Computed values

compound & space group & case & functional & remark & ΔEf [eV] \\
\hline
AlTi & I4₁/amd & neutral V_Ti center, titanium-rich, 36 atoms/cell & DFT (PBEsol) & - & 2.91 \\
cubic Li₂S & - & neutral Hᵢ center, sulfur-rich, 48 atoms/cell & rSCAN & doubtful: it includes the strain energy of another functional's geometry & 2.10 \\
InCu₄Ca & F4̄3m & neutral V_Ca center, 24-atom cell, μi = μi(pure element) & PET-OMat-S (machine-learned potential) & - & 2.09 \\
Mg2NbIn & P4/mmm & neutral In vacancy, 32-atom cell, from the pure elements & HSE06 hybrid DFT & doubtful: it includes the strain energy of another functional's geometry & 3.01 \\
InNaK₂As₂ & C2/c & neutral Naᵢ center, 24-atom cell, μi = μi(pure element) & PET-OMat-S (machine-learned potential) & - & 0.82 \\
Pb₂K₂O₃ & I2₁3 & neutral Oᵢ center, 28-atom cell, μi = μi(pure element) & SevenNet-0+D3(BJ) (machine-learned potential) & - & -0.45 \\
W₃TaS₃Se₅ & Pm & neutral Se_S center (site 1 of 3), 24-atom cell, μi = μi(pure element) & r2SCAN+D3(BJ) & - & 0.57 \\
ZnSiN₂ & R3m & neutral Siᵢ center, 28-atom cell, μi = μi(pure element) & rVV10 & doubtful: a label or description may not fit the structure that was computed & 2.96 \\
AlGa₂N₃ & P4̄m2 & neutral V_Ga center (site 3 of 3), 48-atom cell, μi = μi(pure element) & OFR2 & doubtful: it includes the strain energy of another functional's geometry & 7.11 \\
CsNaTlBi & R3m & neutral Na interstitial, 32-atom cell, from the pure elements & r2SCAN+D4 & doubtful: it includes the strain energy of another functional's geometry & 0.45 \\
BiInTl₂Br₆ & R3 & neutral Brᵢ center, 30-atom cell, μi = μi(pure element) & HSE06 hybrid DFT & doubtful: it includes the strain energy of another functional's geometry & -0.19 \\
ScPdCu & Cmcm & neutral Sc-on-Cu antisite, 36-atom cell, from the pure elements & DFT (PBEsol) & - & -0.29 \\
K2NbSnO6 & Fm-3m & neutral Sn vacancy, 40-atom cell, from the pure elements & r2SCAN+rVV10 & - & 9.62 \\
Ca2Ir2Al3 & C2/m & neutral Ca-on-Al antisite (next to 2 Al and 4 Ir), 28-atom cell, from the pure elements & OFR2 & doubtful: it includes the strain energy of another functional's geometry & 2.10 \\
BiAuSr₂ & P4/mmm & neutral V_Au center, 32-atom cell, μi = μi(pure element) & PET-OMat-S (machine-learned potential) & - & 1.06 \\
IrLaSb & P31m & neutral Sb_Ir center (next to 6 La and 3 Sb), 27-atom cell, μi = μi(pure element) & OFR2 & doubtful: it includes the strain energy of another functional's geometry & 0.90 \\
InIr₃B & Pm3̄m & neutral V_B center, 40-atom cell, μi = μi(pure element) & HSE06 hybrid DFT & doubtful: it includes the strain energy of another functional's geometry & 0.47 \\
CeC₃O₆H₃ & R3m & neutral Hᵢ center, 26-atom cell, μi = μi(pure element) & MACE-MPA-0 (machine-learned potential) & doubtful & 0.43 \\
SnIn₄Mg₄ & I4/mmm & neutral In_Mg center, 27-atom cell, μi = μi(pure element) & r2SCAN+rVV10 & - & 0.24 \\
SnInMg₁₄ & P4/mmm & neutral Mgᵢ center, 32-atom cell, μi = μi(pure element) & mBEEF & doubtful: it includes the strain energy of another functional's geometry & 1.86 \\
W₄Ta₃ & I4/mmm & neutral V_Ta center (14-fold site), tantalum-rich, 35 atoms/cell & HSE06 hybrid DFT & doubtful: it includes the strain energy of another functional's geometry & 4.79 \\
ordered W₀.₅Mo₀.₅Se₀.₅Te₁.₅ & Pmm2 & neutral V_Te center (site 3 of 3), 24-atom cell, μi = μi(pure element) & rev-vdW-DF2 & doubtful: it includes the strain energy of another functional's geometry & 2.38 \\
ordered GaP₀.₃₇₅As₀.₆₂₅ & R3m & neutral Oᵢ center, 48-atom cell, μi = μi(pure element) & WC & doubtful: it includes the strain energy of another functional's geometry & -1.35 \\
Al₃Ga₂In₂P₇ & P1 & neutral P_In center (site 1 of 2), 28-atom cell, μi = μi(pure element) & r2SCAN meta-GGA & - & 2.60 \\
Y₂La₉Ca & P4/mmm & neutral V_Y center, 24-atom cell, μi = μi(pure element) & WC & doubtful: it includes the strain energy of another functional's geometry & 2.35 \\
AlTa₃B₈ & P6/mmm & neutral Ta_Al center, 48-atom cell, μi = μi(pure element) & DFT (PBEsol) & - & -1.58 \\
LaKGeS₄ & P2₁ & neutral V_Ge center, 28-atom cell, μi = μi(pure element) & r2SCAN meta-GGA & - & 3.77 \\
Zn₃Ag₉Sr & P1̄ & neutral V_Ag center (14-fold site), 26-atom cell, μi = μi(pure element) & r2SCAN meta-GGA & - & 0.70 \\
Rh₃Sc₂Y & P4/mmm & neutral V_Rh center (13-fold site), 24-atom cell, μi = μi(pure element) & SevenNet-l3i5 (machine-learned potential) & - & 1.92 \\
AlCoTi & Cmcm & neutral V_Ti center, 36-atom cell, μi = μi(pure element) & HSE06 hybrid DFT & doubtful: it includes the strain energy of another functional's geometry & 2.93 \\
In7P3As4 & Imm2 & neutral As-on-In antisite (site 2 of 4), 28-atom cell, from the pure elements & HSE06 hybrid DFT & doubtful: it includes the strain energy of another functional's geometry & 2.18 \\
ordered Sn₀.₂Ge₀.₈ & Cm & neutral V_Ge center (site 6 of 8), germanium-rich, 30 atoms/cell & MACE-MPA-0 (machine-learned potential) & - & 1.13 \\